Computed values

BaMgIn (Pnma)
functional: r2SCAN meta-GGA
colour CIELAB (L*): 76
colour CIELAB (a*): 3
colour CIELAB (b*): -3
colour CIELAB (C*): 4